| compound | case | method | remark | result |
|---|---|---|---|---|
| a free-standing (112) film of 3 cation layers cut from tetragonal (P42/nmc) HfO2 | indexed on a 3.6 × 3.6 × 5.2 Å cell, bare, held to its symmetry | LDA on r2SCAN+rVV10 geometries | not checked against measurements; keeps its phase only while its symmetry is held | surface energy (mean of both faces) 2.1 J/m²; energy measured from that of the bulk P21/c monoclinic structure 1712.3 meV per cation; absolute electrostatic potential energy difference between the vacuum regions on either side of the slab 0.00 eV |
| a free-standing (100) film of 6 cation layers cut from monoclinic (P21/c) ZrO2 | with 1 HF taken up on each face per 28 Å² cell | HSE06 on r2SCAN+rVV10 geometries | not checked against measurements | surface energy (mean of both faces, relative to the crystal and free HF at 0 K) 0.4 J/m²; E_rel w.r.t. monoclinic P21/c bulk and HF(g) at 0 K 116.2 meV per cation; reaction energy per HF taken up by the bare film (negative if exothermic) -2.110 eV |